First-principles data

Task: estimate the B2GP-PLYP-D3(BJ)//ωB97X-D3(BJ) result for the gas-phase dissociation MoCl(CO)2 → MoCl(CO) + CO (remark: not checked against measurements; a ground state's spin is unsure).
Answer: BDE at 0 K 1.44 eV

Q: What does ωB97M-V//ωB97X-D3(BJ) give for the gas-phase dissociation SiHEt3 → SiEt3 + H (remark: not checked against measurements)?
A: The BDE at 0 K is 4.05 eV.

Q: What does PBE0-D3(BJ)//ωB97X-D3(BJ) give for the Sn(SH)<sub>2</sub> + SH dissociation channel of the isolated Sn(SH)<sub>3</sub> molecule (remark: not checked against measurements)?
A: The BDE at 0 K is 1.34 eV.

Q: What does B2GP-PLYP-D3(BJ)//ωB97X-D3(BJ) give for the gas-phase dissociation Mo(NtBu)Cl2 → Mo(NtBu)Cl + Cl (remark: not checked against measurements)?
A: The BDE at 0 K is 4.30 eV.

Q: What does B2GP-PLYP-D3(BJ)//ωB97X-D3(BJ) give for the gas-phase dissociation HfEt(NMe2) → Hf(NMe2) + C2H5 (remark: not checked against measurements; the spin-orbit correction may lower a closed shell slightly too much)?
A: The BDE at 0 K is 2.81 eV.

Task: estimate the PBE0-D3(BJ)//ωB97X-D3(BJ) result for Cd(OH) → Cd + OH (gas phase) (remark: not checked against measurements).
Answer: BDE at 0 K 1.36 eV

Q: What does ωB97M-V//ωB97X-D3(BJ) give for the gas-phase dissociation In(EtCp)Me → InMe + EtCp (remark: not checked against measurements)?
A: The BDE at 0 K is 1.09 eV.

Task: estimate the CCSD(T)//ωB97X-D3(BJ) result for the gas-phase dissociation CH3CF=CH2 → CH2=CF + CH3 (parent molecule: 2-fluoropropene) (remark: not checked against measurements).
Answer: BDE at 0 K 4.52 eV

Task: estimate the CCSD(T)//ωB97X-D3(BJ) result for the gas-phase dissociation Ru(PMe3) → Ru + PMe3 (remark: not checked against measurements; an atom's spin-orbit lowering may be too small).
Answer: BDE at 0 K 1.62 eV

Task: estimate the r²SCAN-D4//ωB97X-D3(BJ) result for the gas-phase dissociation WCl5(NEtMe) → WCl5 + NEtMe (remark: not checked against measurements).
Answer: BDE at 0 K 2.22 eV

Task: estimate the r²SCAN-D4//ωB97X-D3(BJ) result for the gas-phase dissociation InH2(OiPr) → InH2 + OiPr (remark: not checked against measurements).
Answer: BDE at 0 K 3.20 eV

Task: estimate the B2GP-PLYP-D3(BJ)//ωB97X-D3(BJ) result for the gas-phase dissociation SiH(NMe2) → Si(NMe2) + H (remark: not checked against measurements).
Answer: BDE at 0 K 3.12 eV

Task: estimate the ωB97M-V//ωB97X-D3(BJ) result for the gas-phase dissociation SiCl2(AsH3) → SiCl(AsH3) + Cl (remark: not checked against measurements).
Answer: BDE at 0 K 4.32 eV

Q: What does r²SCAN-D4//ωB97X-D3(BJ) give for the gas-phase dissociation Cu(OH)(dmap) → Cu(OH) + dmap (dmap: 1-dimethylamino-2-propoxo) (remark: not checked against measurements)?
A: The BDE at 0 K is 3.39 eV.

Q: What does ωB97M-V//ωB97X-D3(BJ) give for the gas-phase dissociation TiMeCl → TiMe + Cl (remark: not checked against measurements)?
A: The BDE at 0 K is 4.98 eV.

Task: estimate the PBE0-D3(BJ)//ωB97X-D3(BJ) result for the removal of one bromine atom from an isolated SnH<sub>2</sub>Br molecule to leave SnH<sub>2</sub> (remark: not checked against measurements).
Answer: BDE at 0 K 2.43 eV